Formula & Case & Functional & Remark & Quadrupole coupling C_Q of ⁷¹Ga [MHz] & Field-gradient asymmetry η \\
\hline
amorphous InGaZnO4 (cooled at 3 K/ps) & Ga atom (neighbours O at 1.84, 1.87 and 1.89 Å; H at 1.52 Å; nearest metal Zn at 2.97 Å; 1.52 Å from the defect) at an O vacancy holding one H (charge -1; as H on metal; the missing O was bonded to 1 In, 1 Ga and 2 Zn; nearest metals Ga at 1.2 Å, Ga at 1.7 Å, Ga at 2.8 Å, Zn at 3.0 Å and In at 3.3 Å) & LAK on r2SCAN geometries & such values missed their lab check; a learned potential made the glass; it may ionize in a larger cell; metals trap two of the electrons, and in HSE06 such forms are almost never as stable as charge +1 & -28.2 & 0.85 \\